β-Si3N4(0001) with 6.0 NH2/nm² and 6.0 NH/nm², band of the Mo-N stretch of N bonded to Mo and Si (mixed with the Si-N stretch of N bonded to Mo and Si; twist of NH2 bonded to two Si; one mode per cell) at the reacting site after the step N-MoF5* + NH3 → N-MoF4(NH2)* + HF (earlier: MoF6 binds at N-H and loses F as HF; one surface proton had also moved), 1.5 nm² cell by r²SCAN+rVV10 (remark: not checked against measurements; the product may have lower forms) -> absolute IR intensity A per cell (E-field perpendicular to the surface) 170 km/mol
SiO2(101) (α-cristobalite) terminated by 2.4 OH and 2.4 trimethylsilyloxy groups per nm², band of the symmetric C-H stretch of CH3 bonded to Si (the lower in wavenumber of 2 such; one mode per cell) at the reacting site after the step O-H* + HfCl4 → O-HfCl3* + HCl, 1.6 nm² cell by DFT (PBEsol) (remark: not checked against measurements; one of several forms of this termination; the product may have lower forms) -> absolute IR intensity A per cell (E-field perpendicular to the surface) 0.1 km/mol
OH-covered monoclinic HfO2(-111) (2.3 terminal OH nm⁻², 2.3 bridging OH nm⁻²), band of the antisymmetric Hf-O stretch of O bonded to three Hf and Ru (the higher in wavenumber of 2 such; one mode per cell) at the reacting site after the step O-H* + RuCp2 → O-Ru(C5H5)* + CpH, 1.3 nm² cell by rev-vdW-DF2 (remark: not checked against measurements; the product may have lower forms; less sure, as it couples to atoms that were held) -> absolute IR intensity A per cell (E-field perpendicular to the surface) 18 km/mol
bare Ru(0001), band of the antisymmetric Pt-C stretch of CH3 bonded to Pt (2 modes per cell) at the reacting site after the step Pt(MeCp)Me3 → C9H15Pt* + H* (Pt(MeCp)Me3 dissociates at a C-H bond of the ring's methyl), 1.0 nm² cell by rev-vdW-DF2 (remark: not checked against measurements; the product may have lower forms) -> absolute IR intensity A per cell (E-field perpendicular to the surface) 2.9 km/mol
Si(111) with a full monolayer of H in on-top sites, band of the skeletal bend at Mo bonded to Cl, two O and Si (mixed with the motion of the slab's own bonds; one mode per cell) at the reacting site after the step Si-H* + MoO2Cl2 → Si-MoO2Cl* + HCl, 1.2 nm² cell by r²SCAN+rVV10 (remark: not checked against measurements; the product may have lower forms; less sure, as it couples to atoms that were held) -> absolute IR intensity A per cell (E-field perpendicular to the surface) 0.4 km/mol
uncovered (110) face of molybdenum, band of the rock of CH3 bonded to three Mo (mixed with the torsion of CH3 bonded to three Mo; the lower in wavenumber of 2 such; one mode per cell) at the reacting site before the step Me* + H* → CH4 (earlier: CH4 dissociates at a bond to H), 1.1 nm² cell by r²SCAN+rVV10 (remark: not checked against measurements) -> absolute IR intensity A per cell (E-field perpendicular to the surface) 0.0 km/mol
hydroxylated α-Al2O3(0001) surface with 15.3 bridging OH groups per nm², band of the Mo-O stretch of O bonded to Al and Mo (one mode per cell) at the reacting site before the step O-MoCl4* + H2O → O-MoCl3(OH)* + HCl (earlier: MoCl5 binds at O-H and loses Cl as HCl), 1.4 nm² cell by DFT (PBEsol) (remark: not checked against measurements) -> absolute IR intensity A per cell (E-field perpendicular to the surface) 110 km/mol
uncovered (111) face of iridium, band of the skeletal bend at N bonded to two C and two Ir (mixed with the antisymmetric Ir-N stretch of N bonded to two C and two Ir; skeletal bend at Ir bonded to 9 Ir and N; the 2nd highest in wavenumber of 3 such; one mode per cell) at the reacting site before the step NMe2* + H* → HNMe2 (earlier: HNMe2 dissociates at a bond to H), 1.0 nm² cell by r²SCAN+rVV10 (remark: not checked against measurements) -> absolute IR intensity A per cell (E-field perpendicular to the surface) 0.0 km/mol